Computed values

r²SCAN+SOC gives electrons in the conduction band of rhombohedral ordered ZnSe$_{0.75}$S$_{0.25}$ in R3m a thermopower S with 1e+18 carriers/cm³ at 900 K of -397 μV/K, a thermopower S with 1e+19 carriers/cm³ at 900 K of -209 μV/K and a thermopower S with 1e+20 carriers/cm³ at 900 K of -72 μV/K.